Simulation summary

With optB88-vdW//rev-vdW-DF2, we obtain for CH3C(C)CH3(ads) → CH3C(C)CH2(ads) + H(ads) on the Ir(111) surface (remark: not checked against measurements) a Δ_rE for separately adsorbed species of 0.05 eV. With LC-ωPBE-D3(BJ)/SMD//B3LYP-D4, we obtain for the aqueous reaction H2O + Al(OH)2(OAl(OH)2(H2O))(H2O) → Al(OH)3(H2O) + Al(OH)3(H2O) (undissociated molecules at 1 mol/L in pure water, no explicit solvent) (remark: checked against only a few measurements) a reaction free energy at 25 °C of 40.5 kJ mol⁻¹. With RPBE//rev-vdW-DF2, we obtain for the reaction Ru3(CO)12(g) → 3 Ru(s) + 6 C(s) + 6 CO2(g) (remark: this method missed its lab check, putting depositions too far uphill) an electronic energy of reaction of -4.58 eV, a reaction free energy at 200 °C with each gas at 1 bar of -6.95 eV, a reaction free energy at 300 °C with each gas at 1 bar of -7.43 eV and a reaction free energy at 400 °C with each gas at 1 bar of -7.90 eV. With DD-PBE0, we obtain for N_O in amorphous In-Ga-Zn-O (In:Ga:Zn = 5:1:6) (at an O site originally bonded to Zn at 1.97 Å, In at 2.05 Å, In at 2.12 Å, Zn at 2.33 Å) (remark: a learned potential made the glass; not checked against measurements, and a related check on crystals missed; one site in one model) a (+/-) thermodynamic transition level below the conduction band edge of 0.97 eV and a (+/-) thermodynamic transition level above the valence band edge of 1.94 eV.